At the r2SCAN+rVV10 level, the etch step Cl2(g) → Cl (held as an anion, near the surface but with no covalent bond to it) + Cl (on the site's own Si and its neighbour Si), with the surface's Si-Si parted (the first reaction of Cl2 near the Si-Si back bond of (*Si)2(*SiCl)SiCl) on Si(100)(2×1)-Cl, one Cl atop each dimer atom (simulation cell with a 1.18 nm² cross-section parallel to the surface) shows a ΔE_ZPE for the barrier measured from the adsorbed state of -0.01 eV, a ZPE correction to E_TS (referenced to separated reactants) of 0.00 eV, a zero-point energy correction to the pre-reaction adsorption energy of 0.01 eV and a ZPE correction to the reaction energy (separated reactants → product) of 0.03 eV. According to r2SCAN+rVV10, the reaction O-SiMe2(NMe2)* + N2O → O-SiMe(NMe2)(OMe)* + N2 (oxidant's insertion; following O-H* + SiMe2(NMe2)2 → O-SiMe2(NMe2)* + HNMe2; the grafted Si is bonded to one O of the surface) on α-cristobalite SiO₂(101) surface with a single-silanol density of 4.9 nm⁻² (cell cross-section 1.63 nm² parallel to the surface) has a ZPE(TS) − ZPE(adsorbed state) of -0.07 eV, a zero-point vibrational energy (ZPVE) correction to the TS energy, relative to the separated reactants of -0.05 eV, a ΔZPE_ads before reaction of 0.02 eV and a zero-point correction to ΔE_rxn, from the separated reactants to the separated products of 0.01 eV. At the r2SCAN+rVV10 level, the reaction Si2H6(g) → SiH3* + SiH3* (dissociative adsorption) at two bonded surface atoms (bare Ge and bare Ge) on Si(110) surface with its remaining dangling bonds terminated by H (cell cross-section 1.25 nm² parallel to the surface) shows a ZPE(TS) − ZPE(adsorbed state) of -0.04 eV, a zero-point vibrational energy (ZPVE) correction to the TS energy, relative to the separated reactants of -0.02 eV, a ΔZPE_ads before reaction of 0.02 eV and a ZPE correction to the reaction energy, separated reactants → product of 0.07 eV.